DFT results

1. α-cristobalite SiO2(101) with 4.9 single silanols per nm², band of the bend of OH bonded to Si (mixed with the Si-O stretch of OH bonded to Si; 3 modes per cell) at the reacting site after the step Al-O-H* + HfCl4 → Al-O-HfCl3* + HCl (earlier: AlMe3 monomer binds at O-H and loses Me as CH4, then H2O replaces the grafted group's Me with OH, releasing CH4 (twice)), 1.6 nm² cell: r2SCAN+rVV10 (remark: the product may have lower forms) relative weight of the specified vibration in the band 68 %
2. bare Ir(111), band of the skeletal bend at B bonded to two F and Ir (mixed with the Ir-B stretch of B bonded to two F and Ir; symmetric B-F stretch of F bonded to B; the higher in wavenumber of 2 such; one mode per cell) at the reacting site before the step F* + BF2* → BF3 (earlier: BF3 dissociates at its bond to F), 1.0 nm² cell: r2SCAN+rVV10 relative weight of the specified vibration in the band 54 %